{"compound": "monoclinic NpBa2K2O6", "space_group": "C2/m, no. 12", "method": "r2SCAN+U", "formation enthalpy [eV/atom]": -2.73}